Calculated properties

DFT-PBEsol predicts that amorphous Mo54Si36N10 (melt-quenched) (remark: a learned potential made the glass) has a density of 7.66 g/cm³.
DFT-r2SCAN predicts that Ni on Ti's site in rutile TiO2 (P42/mnm) (charge 0) (remark: metastable, as the same atoms form a lower defect; the ground state's spin is unsure) has a Bader charge of O (mean over 6 atoms 1.9 Å from the defect's centre) of -1.04 e, a Bader charge of Ti (mean over 2 atoms 2.9 Å from the defect's centre) of 2.35 e, a Bader charge of Ti (mean over 3 atoms 3.5 Å from the defect's centre) of 2.34 e, a Bader charge of O (mean over 4 atoms 3.5 Å from the defect's centre) of -1.17 e and a Bader charge of O (mean over 2 atoms 5.4 Å from the defect's centre) of -1.18 e.
PBEsol on rescaled r²SCAN geometries gives an extra F atom in amorphous Ta75Si25 (in one cell, at the highest saddle of the easiest endless path, with nearby atoms Ta 2.14, Ta 2.17, Ta 2.29, Ta 2.31 Å away, without zero-point energy) (remark: not checked against measurements; a most stable site has a host atom moved to another place, and a lower one may have been missed; for H in metallic glasses such barriers are mostly above the measured ones; a learned potential made the glass) an activation energy of diffusion of 1.47 eV.
HSE06 ΔSCF on r²SCAN+rVV10 geometries gives a Cl atom (bonded to Si; Cl-Si 2.23 Å) of intact adsorbed Si2Cl6 on pristine p(2×2)-reconstructed Ge(100) with buckled dimers (adsorbate coverage of 0.78 per nm²) (remark: not checked against measurements; at best metastable, as a reacted form is lower) a core-level Cl 2p3/2 binding-energy shift (relative to Cl bonded to Si in gaseous Si2Cl6) of -3.66 eV.